Computed values

PBEsol+SOC run on FePb₄ (P4/mcc) finished: net spin moment = 0.38 μB per atom
PBEsol run on PdNi₄In (P6̄m2) finished: net spin moment = 0.14 μB per atom